Computed values

When N in an interstitial position paired with H in an interstitial position in monoclinic HfO2 [P2_1/c, no. 14] (total magnetic moment 0 μB for q = 0 and 1 μB for q = -1) is calculated with r2SCAN (remark: one charge is never the lowest (negative U); such energies were too low in their lab check), the vertical photoionisation energy for electron release from charge state -1 is 4.19 eV.